{"compound": "Pt3PdGeSi3", "space_group": "Pm, no. 6", "system": "+4.5% (100) biaxial strain", "method": "PET-OMat-S (machine-learned potential)", "volume [Å³ per atom]": 16}